r²SCAN+rVV10 gives molybdenum disulfide [P6₃/mmc] (2H polytype, in tension along [0001], other stresses relaxed) a true stress σ at a tensile strain of 11.3% of 1.80 GPa, a true stress σ at a tensile strain of 11.9% of 1.79 GPa, a true stress σ at a tensile strain of 12.5% of 1.77 GPa, a true stress σ at a tensile strain of 13.1% of 1.75 GPa, a true stress σ at a tensile strain of 13.8% of 1.71 GPa and a true stress σ at a tensile strain of 15% of 1.64 GPa.
PBEsol gives the band of the O-C stretch of CH3 bonded to O (one mode per cell) at the reacting site before the step OMe* → O* + CH3* (earlier: OMe is adsorbed alone) on bare Ru(0001) (1.0 nm² cell) (remark: not checked against measurements) an IR band intensity per simulation cell (electric field along the surface normal) of 45 km/mol.